Simulation summary

Formula	System	Functional	Remark	E_TS − E_IS, with the reactants adsorbed separately as the initial state [eV]
conversion of adsorbed CH2CHO and adsorbed oxygen into adsorbed CHCHO and adsorbed OH on Mo(321)	-	r2SCAN+rVV10//rev-vdW-DF2	the same calculation in rev-vdW-DF2 missed its lab check	1.45
the reaction Ru(PhEt)(chd)* + O* → Ru(cyclo[C(CHCH3)CHCHCHCHCH])(chd)* + OH* on Ru(0001)	PhEt: ethylbenzene, chd: 1,3-cyclohexadiene	RPBE//rev-vdW-DF2	-	1.55